* C diffusion along the Σ5(210)[001] symmetric tilt GB in bcc W: PBEsol (remark: the same calculation in r2SCAN missed its lab check) segregation energy from its most stable site in bulk W (negative if bound) -2.76 eV